Computed values

r2SCAN+rVV10 run on HF-adsorbed fluorinated wurtzite ZnO(0001) (5.5 HF/nm² on a surface with 5.6 bridging F/nm²), 1.08 nm² cell (remark: a rebuilt layer, which a real surface needn't reach; the polar slab has an unscreened field) finished: mean Bader charge before the modification (surface Zn bonded to 1 F of the added atoms) = 1.37 e, mean Bader charge after the modification (surface Zn bonded to 1 F of the added atoms) = 1.40 e, mean length of the intact back bonds to F, O before the modification (surface Zn bonded to 1 F of the added atoms) = 2.061 Å, mean length of the intact back bonds to F, O after the modification (surface Zn bonded to 1 F of the added atoms) = 2.128 Å
r2SCAN+rVV10 run on HF-treated Al2O3(0001) (alpha phase, bare before treatment, 7.3 molecules adsorbed per nm²), 1.37 nm² cell (remark: a rebuilt layer, which a real surface needn't reach) finished: mean Bader charge before the modification (surface O bonded to 1 H of the added atoms) = -1.71 e, mean Bader charge after the modification (surface O bonded to 1 H of the added atoms) = -1.51 e, mean length of the intact back bonds to Al before the modification (surface O bonded to 1 H of the added atoms) = 1.812 Å, mean length of the intact back bonds to Al after the modification (surface O bonded to 1 H of the added atoms) = 1.934 Å
r2SCAN+rVV10 run on Mo(110) slab, initially bare, with N surface coverage of 4.8 atoms per square nanometre, 0.84 nm² cell finished: mean Bader charge before the modification (surface Mo bonded to 1 N of the added atoms) = -0.07 e, mean Bader charge after the modification (surface Mo bonded to 1 N of the added atoms) = 0.30 e, mean length of the intact back bonds to Mo before the modification (surface Mo bonded to 1 N of the added atoms) = 2.695 Å, mean length of the intact back bonds to Mo after the modification (surface Mo bonded to 1 N of the added atoms) = 2.716 Å
r2SCAN+rVV10 run on HCl/a-InGaZnO4 (coverage 7.7 nm⁻², clean starting surface), 1.16 nm² cell (remark: a rebuilt layer, which a real surface needn't reach; one patch of a glass that a learned potential made) finished: mean Bader charge before the modification (surface In bonded to 1 Cl of the added atoms) = 1.92 e, mean Bader charge after the modification (surface In bonded to 1 Cl of the added atoms) = 1.93 e, mean length of the intact back bonds to O before the modification (surface In bonded to 1 Cl of the added atoms) = 2.118 Å, mean length of the intact back bonds to O after the modification (surface In bonded to 1 Cl of the added atoms) = 2.183 Å
r2SCAN+rVV10 run on Cu(111) slab, initially bare, with Br surface coverage of 9.1 atoms per square nanometre, 0.66 nm² cell (remark: a rebuilt layer, which a real surface needn't reach) finished: mean Bader charge before the modification (lifted surface Cu bonded to 4 Br of the added atoms) = -0.03 e, mean Bader charge after the modification (lifted surface Cu bonded to 4 Br of the added atoms) = 0.54 e, mean length of the intact back bonds to Cu before the modification (lifted surface Cu bonded to 4 Br of the added atoms) = 2.518 Å, mean length of the intact back bonds to Cu after the modification (lifted surface Cu bonded to 4 Br of the added atoms) = 2.586 Å
r2SCAN+rVV10 run on HF-dosed m-ZrO2(-111), initially clean, at an uptake of 6.8 HF nm⁻², 1.33 nm² cell (remark: a rebuilt layer, which a real surface needn't reach) finished: mean Bader charge before the modification (surface Zr bonded to 1 F of the added atoms) = 2.65 e, mean Bader charge after the modification (surface Zr bonded to 1 F of the added atoms) = 2.70 e, mean length of the intact back bonds to O before the modification (surface Zr bonded to 1 F of the added atoms) = 2.169 Å, mean length of the intact back bonds to O after the modification (surface Zr bonded to 1 F of the added atoms) = 2.169 Å
r2SCAN+rVV10 run on rearranged form of bare C54-TiSi2(001), after adsorbing 3.8 H per nm², 1.57 nm² cell finished: mean Bader charge before the modification (surface Ti bonded to 1 H of the added atoms) = 1.24 e, mean Bader charge after the modification (surface Ti bonded to 1 H of the added atoms) = 1.26 e, mean length of the intact back bonds to Si, Ti before the modification (surface Ti bonded to 1 H of the added atoms) = 2.618 Å, mean length of the intact back bonds to Si, Ti after the modification (surface Ti bonded to 1 H of the added atoms) = 2.629 Å
r2SCAN+rVV10 run on Ni(110) slab, initially bare, with H surface coverage of 11.8 atoms per square nanometre, 0.68 nm² cell (remark: its electronic state is in doubt) finished: mean Bader charge before the modification (surface Ni bonded to 1 H of the added atoms) = -0.03 e, mean Bader charge after the modification (surface Ni bonded to 1 H of the added atoms) = 0.08 e, mean length of the intact back bonds to Ni before the modification (surface Ni bonded to 1 H of the added atoms) = 2.443 Å, mean length of the intact back bonds to Ni after the modification (surface Ni bonded to 1 H of the added atoms) = 2.446 Å
r2SCAN+rVV10 run on Al(110) slab, initially bare, with F surface coverage of 13.3 atoms per square nanometre, 0.90 nm² cell (remark: a rebuilt layer, which a real surface needn't reach) finished: mean Bader charge before the modification (lifted surface Al bonded to 5 F of the added atoms) = -0.07 e, mean Bader charge after the modification (lifted surface Al bonded to 5 F of the added atoms) = 2.64 e
r2SCAN+rVV10 run on AlN(10-10), with one F on each top Al and one H on each top N, after adsorbing 2.2 HF per nm², 0.93 nm² cell (remark: a rebuilt layer, which a real surface needn't reach) finished: mean Bader charge before the modification (surface N bonded to 1 H of the added atoms) = -2.50 e, mean Bader charge after the modification (surface N bonded to 1 H of the added atoms) = -2.09 e, mean length of the intact back bonds to Al before the modification (surface N bonded to 1 H of the added atoms) = 1.881 Å, mean length of the intact back bonds to Al after the modification (surface N bonded to 1 H of the added atoms) = 1.887 Å
r2SCAN+rVV10 run on HCl/a-HfO2 (coverage 10.0 nm⁻², clean starting surface), 1.20 nm² cell (remark: a rebuilt layer, which a real surface needn't reach; one patch of a glass that a learned potential made) finished: mean Bader charge before the modification (surface O bonded to 1 H of the added atoms) = -1.34 e, mean Bader charge after the modification (surface O bonded to 1 H of the added atoms) = -1.32 e, mean length of the intact back bonds to Hf before the modification (surface O bonded to 1 H of the added atoms) = 2.122 Å, mean length of the intact back bonds to Hf after the modification (surface O bonded to 1 H of the added atoms) = 2.247 Å
r2SCAN+rVV10 run on a rearranged form of amorphous SiO2 with OH, after replacing 0.7 OH per nm² by F, 1.45 nm² cell (remark: one patch of a glass that a learned potential made) finished: mean Bader charge before the modification (surface Si bonded to 1 F of the added atoms) = 3.35 e, mean Bader charge after the modification (surface Si bonded to 1 F of the added atoms) = 3.37 e, mean length of the intact back bonds to O before the modification (surface Si bonded to 1 F of the added atoms) = 1.634 Å, mean length of the intact back bonds to O after the modification (surface Si bonded to 1 F of the added atoms) = 1.624 Å
r2SCAN+rVV10 run on Si(100)-(2×1), with one H on each dimer atom, after adsorbing 2.5 HCl per nm², 1.18 nm² cell (remark: a rebuilt layer, which a real surface needn't reach) finished: mean Bader charge before the modification (lifted surface Si bonded to 2 Cl of the added atoms) = 0.68 e
r2SCAN+rVV10 run on O/diamond(100), coverage 4.0 O nm⁻², adsorbed on the clean 2×1 reconstruction with symmetric dimers, 1.01 nm² cell (remark: a rebuilt layer, which a real surface needn't reach; its electronic state is in doubt; r2SCAN+rVV10's magnetism here may be an artefact) finished: mean Bader charge before the modification (lifted surface C bonded to 2 O of the added atoms) = -0.04 e, mean Bader charge after the modification (lifted surface C bonded to 2 O of the added atoms) = 1.66 e
r2SCAN+rVV10 run on initially bare GaN(10-10) surface at HCl coverage of 9.1 nm⁻², 0.99 nm² cell (remark: a rebuilt layer, which a real surface needn't reach) finished: mean Bader charge before the modification (surface N bonded to 1 H of the added atoms) = -1.60 e, mean Bader charge after the modification (surface N bonded to 1 H of the added atoms) = -1.53 e, mean length of the intact back bonds to Ga before the modification (surface N bonded to 1 H of the added atoms) = 1.885 Å, mean length of the intact back bonds to Ga after the modification (surface N bonded to 1 H of the added atoms) = 1.929 Å
r2SCAN+rVV10 run on initially clean NiSi(010) (Pnma setting, b the shortest axis) after adsorption of 10.6 H/nm², 1.13 nm² cell (remark: a rebuilt layer, which a real surface needn't reach; the starting surface has a lower form) finished: mean Bader charge before the modification (surface Si bonded to 1 H of the added atoms) = 0.29 e, mean Bader charge after the modification (surface Si bonded to 1 H of the added atoms) = 1.12 e, mean length of the intact back bonds to Ni, Si before the modification (surface Si bonded to 1 H of the added atoms) = 2.365 Å, mean length of the intact back bonds to Ni, Si after the modification (surface Si bonded to 1 H of the added atoms) = 2.339 Å
r2SCAN+rVV10 run on cubic-phase TaN (100) surface, bare before adsorption, with 15.6 × 10¹⁴ F atoms/cm² adsorbed, 0.77 nm² cell (remark: a rebuilt layer, which a real surface needn't reach; r2SCAN+rVV10's magnetism here may be an artefact; the slab may be too thin; the starting surface has a lower form) finished: mean Bader charge before the modification (lifted surface Ta bonded to 1 F of the added atoms) = 1.65 e, mean Bader charge after the modification (lifted surface Ta bonded to 1 F of the added atoms) = 2.33 e, mean length of the intact back bonds to N before the modification (lifted surface Ta bonded to 1 F of the added atoms) = 2.233 Å, mean length of the intact back bonds to N after the modification (lifted surface Ta bonded to 1 F of the added atoms) = 2.214 Å
r2SCAN+rVV10 run on initially clean NiO(100) with 2.9 nm⁻² of O replaced, each by 2 Cl, 1.38 nm² cell (remark: a rebuilt layer, which a real surface needn't reach) finished: mean Bader charge before the modification (lifted surface Ni bonded to 4 Cl of the added atoms) = 1.24 e, mean Bader charge after the modification (lifted surface Ni bonded to 4 Cl of the added atoms) = 1.10 e, mean length of the intact back bonds to O before the modification (lifted surface Ni bonded to 4 Cl of the added atoms) = 2.072 Å, mean length of the intact back bonds to O after the modification (lifted surface Ni bonded to 4 Cl of the added atoms) = 1.942 Å
r2SCAN+rVV10 run on initially bare RuAl(110), after adsorbing 8.0 I per nm², 1.00 nm² cell (remark: r2SCAN+rVV10's magnetism here may be an artefact) finished: mean Bader charge before the modification (surface Al bonded to 1 I of the added atoms) = 1.72 e, mean Bader charge after the modification (surface Al bonded to 1 I of the added atoms) = 2.04 e, mean length of the intact back bonds to Ru before the modification (surface Al bonded to 1 I of the added atoms) = 2.574 Å, mean length of the intact back bonds to Ru after the modification (surface Al bonded to 1 I of the added atoms) = 2.553 Å
r2SCAN+rVV10 run on MoS2 monolayer with an O adatom density of 2.9 nm⁻², 1.40 nm² cell (remark: this coverage is unstable against its neighbours, or a lower structure was missed) finished: mean Bader charge before the modification (surface S bonded to 1 O of the added atoms) = -0.66 e, mean Bader charge after the modification (surface S bonded to 1 O of the added atoms) = 0.56 e, mean length of the intact back bonds to Mo before the modification (surface S bonded to 1 O of the added atoms) = 2.403 Å, mean length of the intact back bonds to Mo after the modification (surface S bonded to 1 O of the added atoms) = 2.373 Å
r2SCAN+rVV10 run on hydroxylated rutile SnO2(110), with 4.7 terminal OH and 4.7 bridging OH per nm², after adsorbing 0.8 HF per nm², 1.29 nm² cell (remark: sensitive to the slab's thickness) finished: mean Bader charge before the modification (surface O bonded to 1 H of the added atoms) = -1.24 e, mean Bader charge after the modification (surface O bonded to 1 H of the added atoms) = -1.20 e
r2SCAN+rVV10 run on 4H-SiC(0001), with one H on each top Si atom, after adsorbing 4.1 HCl per nm², 0.98 nm² cell (remark: a rebuilt layer, which a real surface needn't reach; on the hexagonally stacked one of this polytype's two terraces) finished: mean Bader charge before the modification (lifted surface Si bonded to 2 Cl of the added atoms) = 2.87 e, mean Bader charge after the modification (lifted surface Si bonded to 2 Cl of the added atoms) = 2.93 e, mean length of the intact back bonds to C before the modification (lifted surface Si bonded to 2 Cl of the added atoms) = 1.879 Å, mean length of the intact back bonds to C after the modification (lifted surface Si bonded to 2 Cl of the added atoms) = 1.851 Å
r2SCAN+rVV10 run on initially unpassivated InP(110) with fluorine adsorbed to an areal density of 2.7 atoms/nm², 1.47 nm² cell (remark: a rebuilt layer, which a real surface needn't reach) finished: mean Bader charge before the modification (surface In bonded to 1 F of the added atoms) = 0.93 e, mean Bader charge after the modification (surface In bonded to 1 F of the added atoms) = 1.17 e, mean length of the intact back bonds to P before the modification (surface In bonded to 1 F of the added atoms) = 2.563 Å, mean length of the intact back bonds to P after the modification (surface In bonded to 1 F of the added atoms) = 2.517 Å
r2SCAN+rVV10 run on hydroxylated bixbyite In2O3(111), with 3.4 bridging OH per nm², after replacing 1.1 OH per nm² by Cl, 1.78 nm² cell finished: mean Bader charge before the modification (surface In bonded to 1 Cl of the added atoms) = 1.97 e, mean Bader charge after the modification (surface In bonded to 1 Cl of the added atoms) = 1.93 e, mean length of the intact back bonds to O before the modification (surface In bonded to 1 Cl of the added atoms) = 2.204 Å, mean length of the intact back bonds to O after the modification (surface In bonded to 1 Cl of the added atoms) = 2.188 Å
r2SCAN+rVV10 run on initially bare anatase TiO2(101), after adsorbing 1.7 HBr per nm², 1.16 nm² cell finished: mean Bader charge before the modification (surface Ti bonded to 1 Br of the added atoms) = 2.30 e, mean Bader charge after the modification (surface Ti bonded to 1 Br of the added atoms) = 2.31 e, mean length of the intact back bonds to O before the modification (surface Ti bonded to 1 Br of the added atoms) = 1.912 Å, mean length of the intact back bonds to O after the modification (surface Ti bonded to 1 Br of the added atoms) = 1.967 Å
r2SCAN+rVV10 run on initially bare MgO(100) surface at HBr coverage of 11.4 nm⁻², 1.41 nm² cell (remark: a rebuilt layer, which a real surface needn't reach) finished: mean Bader charge before the modification (surface Mg bonded to 1 Br of the added atoms) = 1.74 e, mean Bader charge after the modification (surface Mg bonded to 1 Br of the added atoms) = 1.74 e, mean length of the intact back bonds to O before the modification (surface Mg bonded to 1 Br of the added atoms) = 2.097 Å, mean length of the intact back bonds to O after the modification (surface Mg bonded to 1 Br of the added atoms) = 2.091 Å
r2SCAN+rVV10 run on initially bare β-Si3N4(10-10), after adsorbing 0.8 HF per nm², 1.32 nm² cell (remark: a rebuilt layer, which a real surface needn't reach) finished: mean Bader charge before the modification (surface N bonded to 1 H of the added atoms) = -2.28 e, mean Bader charge after the modification (surface N bonded to 1 H of the added atoms) = -2.03 e, mean length of the intact back bonds to Si before the modification (surface N bonded to 1 H of the added atoms) = 1.614 Å, mean length of the intact back bonds to Si after the modification (surface N bonded to 1 H of the added atoms) = 1.695 Å
r2SCAN+rVV10 run on Si0.5Ge0.5(100) with 19.6 O atoms per nm² adsorbed onto its 2×1 phase of doubly Cl-occupied dimers (one Cl on each atom), 1.23 nm² cell (remark: a rebuilt layer, which a real surface needn't reach; one random arrangement of the alloy) finished: mean Bader charge before the modification (lifted surface Si bonded to 4 O of the added atoms) = 0.48 e, mean Bader charge after the modification (lifted surface Si bonded to 4 O of the added atoms) = 3.36 e
r2SCAN+rVV10 run on initially unpassivated TiN(100) with hydrogen adsorbed to an areal density of 22.4 atoms/nm², 0.71 nm² cell (remark: a rebuilt layer, which a real surface needn't reach) finished: mean Bader charge before the modification (surface Ti bonded to 1 H of the added atoms) = 1.80 e, mean Bader charge after the modification (surface Ti bonded to 1 H of the added atoms) = 1.75 e, mean length of the intact back bonds to N before the modification (surface Ti bonded to 1 H of the added atoms) = 2.103 Å, mean length of the intact back bonds to N after the modification (surface Ti bonded to 1 H of the added atoms) = 2.110 Å
r2SCAN+rVV10 run on Pt(111) slab, initially bare, with O surface coverage of 11.2 atoms per square nanometre, 0.80 nm² cell (remark: a rebuilt layer, which a real surface needn't reach; r2SCAN+rVV10's magnetism here may be an artefact) finished: mean Bader charge before the modification (lifted surface Pt bonded to 4 O of the added atoms) = -0.06 e, mean Bader charge after the modification (lifted surface Pt bonded to 4 O of the added atoms) = 1.13 e, mean length of the intact back bonds to Pt before the modification (lifted surface Pt bonded to 4 O of the added atoms) = 2.776 Å, mean length of the intact back bonds to Pt after the modification (lifted surface Pt bonded to 4 O of the added atoms) = 3.080 Å